DFT results

Q: What does r2SCAN meta-GGA give for orthorhombic NdRu2O5 (Pnma)?
A: The volume is 11.5 Å^3/atom.

Q: What does r2SCAN meta-GGA give for orthorhombic HfTi2C3 (Immm)?
A: The volume is 11.0 Å^3/atom.

Q: What does r2SCAN+U+rVV10 give for triclinic Fe3O3(PO4)·3H2O (P1)?
A: The formation enthalpy is -1.50 eV/atom.

Task: estimate the r2SCAN meta-GGA result for tetragonal Mn4Rh3Pt(112) surface (P4/mmm).
Answer: work function 4.47 eV

Q: What does HSE06 hybrid DFT give for rhombohedral MgZrN2 (R-3m)?
A: The magnetization M is 0.00 μB per atom.

Task: estimate the r2SCAN+rVV10 result for AgBi2Te4 (P-3m1).
Answer: theoretical density 7.78 g cm⁻³, E_compound − E_competing phases 145 meV per atom, cohesive energy E_c 2.67 eV/atom and D(E_F) 0.74 per eV per atom

Q: What does r2SCAN+U+rVV10 give for monoclinic Bi2Fe2O5 (Cc)?
A: The formation enthalpy is -1.33 eV/atom.

Q: What does DD-r2SCANH with spin-orbit coupling give for cubic Ba2RhNbO6 (Fm-3m)?
A: The minimum direct energy gap less the fundamental gap with the dielectric-dependent hybrid DD-r²SCANH is 0.00 eV.